Simulation summary

- cubic NiAl (space group Pm-3m), crystal surface cut parallel to the (2 2 -1) plane, miscut from (110), not reconstructed, energetically preferred edge in PBEsol at the middle of the chemical potential range, most undercoordinated atom aluminum with 7 neighbors, 0.5 Al atoms per period above the bulk-plus-terrace count: r²SCAN+rVV10 on rescaled PBEsol geometries (remark: not checked against measurements) γ_surf (chemical potentials midway between the pure elements' limits) 2.24 J/m²
- ZnInGaO4 (space group R3m), Fe on In's site, ordered model, charge +2, 3 unpaired electrons, no free-carrier scattering, 1e20 defects/cm³, averaged over directions: r²SCAN + T-matrix and Boltzmann transport (remark: this method missed its lab check on dopants that give free carriers; leaves out scattering by the defect's spin or reorientation; the change in the bonds probably reaches beyond the atoms calculated; the real, disordered material conducts heat much less well) lattice thermal conductivity at 300 K with defect scattering from the mass difference only 23.8 W/(m·K)
- low-cristobalite SiO2(101) (single-silanol coverage: 4.9 nm⁻²), band of the bend of OH bonded to Si (mixed with the motion of the slab's own bonds; the higher in wavenumber of 2 such; 3 modes per cell) at the reacting site before the step Mo(CO)6 → Mo(CO)5* + CO, cell area 1.6 nm²: rev-vdW-DF2 (remark: not checked against measurements) integrated IR absorption intensity per cell, polarised along the surface normal 50 km/mol
- one Rh atom on a perfect, vacancy-free 1T-HfSe2 ML sheet (freestanding): rev-vdW-DF2 on r²SCAN+rVV10 geometries (remark: the same calculation in r2SCAN+rVV10 missed its lab check; may not be converged) relative energy of the permeation transition state (reference: isolated atom) -3.27 eV
- TiO2(110) (rutile, fluorinated, terminal F: 5.2 nm⁻², bridging F: 5.2 nm⁻²), etch step *TiF2 + HF(g) → *TiF2-F + H (on 1 O) (HF splitting its H-F bond), 1.15 nm² cell, site where one titanium atom initially has bonds of 1.86, 1.90, 1.90 and 2.02 Å to oxygen and 1.97 and 1.97 Å to fluorine: r²SCAN+rVV10 (remark: sensitive to the slab's thickness; the surface is metastable, as it has a lower form) bond length of the newly formed Ti–F bond in the product state 1.75 Å
- CCC(C)O* dissociation into CCO* and C2* on Mo(321): optB88-vdW//rev-vdW-DF2 (remark: not checked against measurements) reaction energy with each species adsorbed separately -0.48 eV
- bixbyite In2O3 (space group Ia-3), F on O's site next to a vacancy of In, charge -1, spin 1/2, on the In site with 6 O at a mean 2.19 Å, about C1 symmetry, nucleus: In with 6 O at 2.13 to 2.26 Å, 4.76 Å from the atom with the most spin: DD-PBE0 on HSE06 geometries (remark: this charge is never the stable one; the isotropic part lacks core polarization) isotropic hyperfine coupling constant a_iso for ¹¹⁵In -25.3 MHz, ¹¹⁵In dipolar hyperfine coupling T (A∥ = A_iso + 2T) 1.57 MHz
- amorphous form of Ga2O3, Ga atom (bonded to 5 O; 3.60 Å from the defect) at interstitial H (charge +1; as a hydroxyl; nearest metals Ga at 2.5 Å, Ga at 2.6 Å, Ga at 2.6 Å, Ga at 3.2 Å and Ga at 3.3 Å): LAK on r²SCAN geometries (remark: such values missed their lab check; a learned potential made the glass) ⁷¹Ga quadrupolar coupling constant C_Q 20.6 MHz
- S vacancy near the interface between amorphous SiO2 and monolayer MoS2, SiO2 on top, 1.5 Å into the monolayer MoS2 from interface 1, total charge 0, reaction: the S vacancy + H2 → 2 H on its cations: r²SCAN+rVV10 + harmonic transition-state theory (remark: one path at one site in one model; a lower spin state wasn't relaxed; only H's modes are counted; no tunnelling; not checked against measurements) forward H/D kinetic isotope effect at 125 °C 1.4, forward H/D kinetic isotope effect at 400 °C 1.5, hydrogen/deuterium rate ratio of the back reaction at 125 °C 1.0, hydrogen/deuterium rate ratio of the back reaction at 400 °C 1.0
- Hf0.5Zr0.5O2 (Pca2₁) doped with Ti at 6.25% of the cation sublattice, (111) film biaxially strained by -2%, one Hf15Zr15Ti2O64 SQS, P reversal in 32 f.u., lowest path found, path unconstrained: PBEsol (remark: not checked against measurements) energy barrier to polarisation reversal, ΔEb 23.3 meV per formula unit
- amorphous In-Ga-Zn oxide (In:Ga:Zn = 2:1:1), O atom (bonded to 2 In and 1 Ga; 3.91 Å from the defect) at interstitial H (charge -1; as H on metal; nearest metals Zn at 1.6 Å, Ga at 1.8 Å, In at 3.0 Å, In at 3.2 Å and Zn at 3.3 Å): r2SCAN (remark: not checked against measurements; a learned potential made the glass; usually not the lowest form at this charge; without the cell's charged background, about 0.2 eV higher per unit of positive charge; with the core hole its sign may differ) ΔEB(O 1s, initial state) with respect to the pristine-film O average 0.33 eV, O 1s binding energy shift in the initial-state approximation, relative to the same atom without the defect -0.05 eV
- Ru(0001) surface with a 1/4 ML p(2×2) oxygen adlayer in hcp hollow sites, C atom (bonded to 3 H and C) of intact adsorbed RuCpEt(CO)2, surface coverage 0.99 nm⁻²: PBEsol ΔSCF on r²SCAN+rVV10 geometries (remark: its lab check passed, but had no case like this; at best metastable, as a reacted form is lower; the hole is probably overscreened in this small cell) C 1s binding energy (referenced to the Fermi level, calibrated to one measured line) 284.65 eV
- gas-phase reaction GaH2(SMe) → GaH + MeSH: transition-state theory on CCSD(T)//PBE0-D3(BJ) (remark: not checked against measurements) log10[k∞(200 °C)/s⁻¹] -11.3, log10[k∞(300 °C)/s⁻¹] -7.0, log10[k∞(400 °C)/s⁻¹] -3.9
- otherwise H-terminated Si(001)-(2×1), reaction Cl* + H* → HCl(g) (recombinative desorption) at the two atoms of one dimer (Si-Cl and Si-H), 2.36 nm² surface cell: r²SCAN+rVV10 zero-point energy correction to the reaction energy to the separated products -0.08 eV
- GaN with 8.33% cation-site Er doping in the layered-hexagonal (h-BN-type) phase, layers held planar, unstressed, disorder represented by a single Ga44Er4N48 quasirandom cell: r²SCAN+rVV10 ECN(Ga) 3.6, average length of bonds to Ga 1.953 Å, ECN(Er) 4.6, average length of bonds to Er 2.214 Å, ECN(N) 3.5, average length of bonds to N 1.963 Å
- dissociation of Ni(CO)(PH3)⁺ into Ni(CO)⁺ and PH3 in the gas phase: ωB97M-V//ωB97X-D3(BJ) (remark: not checked against measurements; unsure, as CCSD(T) disagrees; the double hybrid and the other functionals disagree) dissociation energy at 0 K 2.12 eV